Simulation summary

## bare anatase TiO2(101), intact adsorbed O3, coverage 0.86 per nm²
r2SCAN on r2SCAN+rVV10 geometries results
E_vac(with adsorbate) − E_vac(without adsorbate): -0.14 eV

## bare InP(110), reacted SiHCl3 (split into Cl2HSi (on P) and Cl (on In)), coverage 0.68 per nm²
r2SCAN on r2SCAN+rVV10 geometries results
remark: other products may be lower
E_vac(with adsorbate) − E_vac(without adsorbate): 0.22 eV

## α-cristobalite SiO₂(101) with 4.9 Q³ silanols/nm², adsorbed product of the step O-SbI2* + H2O → O-SbI(OH)* + HI (earlier: SbI3 binds at O-H and loses I as HI), coverage 0.61 × 10¹⁴ cm⁻²
r2SCAN on r2SCAN+rVV10 geometries results
remark: the product may have lower forms
E_vac(with adsorbate) − E_vac(without adsorbate): -0.27 eV

## (2×1)-reconstructed Si(100) surface with one Si–NH₂ and one Si–H per dimer, all Si–NH₂ on the same side of the row, intact adsorbed SiH2I2, coverage 0.85 × 10¹⁴ cm⁻²
r2SCAN on r2SCAN+rVV10 geometries results
remark: at best metastable, as a reacted form is lower
E_vac(with adsorbate) − E_vac(without adsorbate): 1.21 eV

## bare monoclinic HfO2(-111), reacted TiI4 (split into I3Ti (on Hf and O) and I (on Hf)), coverage 0.76 per nm²
r2SCAN on r2SCAN+rVV10 geometries results
remark: other products may be lower
E_vac(with adsorbate) − E_vac(without adsorbate): 0.73 eV

## AlN(101̄0) with 1 ML of NH₂ on Al and 1 ML of H on N (1 ML = one per top-layer atom of that element), intact adsorbed AlCl3, coverage 1.08 × 10¹⁴ cm⁻²
r2SCAN on r2SCAN+rVV10 geometries results
E_vac(with adsorbate) − E_vac(without adsorbate): 2.17 eV

## clean (1̄11)-oriented monoclinic ZrO₂ surface, intact adsorbed MeSH, coverage 0.75 × 10¹⁴ cm⁻²
r2SCAN on r2SCAN+rVV10 geometries results
remark: at best metastable, as a reacted form is lower
E_vac(with adsorbate) − E_vac(without adsorbate): -0.26 eV

## bare Ge(100), with buckled dimers (p(2×2)), intact adsorbed C2H4, coverage 0.78 per nm²
r2SCAN on r2SCAN+rVV10 geometries results
E_vac(with adsorbate) − E_vac(without adsorbate): -0.28 eV

## MgO(111) after surface hydroxylation, with 13.1 OH/nm² in bridging positions, adsorbed product of the step O-H* + TiCl4 → O-TiCl3* + HCl, coverage 1.09 × 10¹⁴ cm⁻²
r2SCAN on r2SCAN+rVV10 geometries results
remark: the product may have lower forms
E_vac(with adsorbate) − E_vac(without adsorbate): 3.37 eV

## a-Al₂O₃ (7.2 OH/nm²), intact adsorbed W(CO)6, coverage 0.90 × 10¹⁴ cm⁻²
r2SCAN on r2SCAN+rVV10 geometries results
remark: one small patch, and a learned potential made the glass; the surface is metastable, as it has a lower form; a bond of the surface opens
E_vac(with adsorbate) − E_vac(without adsorbate): 0.09 eV